DFT results

Σ19(116) grain boundary in Mo with O at interstitial site 1 / LDA (SIESTA, unrelaxed, basis: double-ζ polarised, transmission mesh ang: 130) / specific resistance: 0.8255 fΩ m²
oxygen on Rh(111), after 30 L of O2 at 600 K / r2SCAN (VASP, hop ceiling: 10) / adsorption energy of the last O atoms: -1.55 eV / mean O adsorption energy: -1.91 eV
AlF insertion into H3Si-SnH3 / CCSD(T) (PySCF, jul-cc-pV(D+d)Z) / insertion barrier: 124.63 kJ/mol / reaction energy: -47.87 kJ/mol / singlet-triplet gap of the attacker: 317.12 kJ/mol
second structural variant of the Σ5(210) cobalt grain boundary with sulfur occupying interstice 1 / PET-OMATPES (a learned potential) / segregation energy per defect: -2.18 eV / boundary energy: -0.974 J/m² / excess volume: 0.796 Å
carbon diffusing through the Si⁰-Si³⁺-O linkage in model H of the SiO2/Si(110) interface (entry 17, with Si-Si distance 2.34 Å and Si-O-Si bond angle 129°) / HSE06 / formation energy relative to the atom in crystalline Si: 1.88 eV / energy change in the hop: 2.01 eV / migration barrier: 2.46 eV
aluminum dopant replacing silicon at site 1 of atomic plane 3 (coordinated by 4 Si) at the interface between silicon and amorphous Ti0.33Si0.67, sample 2 / r2SCAN / volume added by the dopant: -1.05 Å³ / energy left once the dopant is taken out: -4e-05 eV / volume change left once the dopant is taken out, in size: 0.52 Å³
Σ3(111) grain boundary in Cu, second form, with C in hole 1 and its roomy atom taken out and S for its tight atom, in a 4-fold cell / r2SCAN (our DFT code, on a learned potential's structure, mesh ang: 32) / segregation energy per defect: -0.343 eV / boundary energy: 0.182 J/m²
Σ = 7 (0001) twist boundary in ruthenium containing a monovacancy at its most confined site / r2SCAN (our DFT code, on a learned potential's structure) / specific resistance: 0.6208 fΩ m²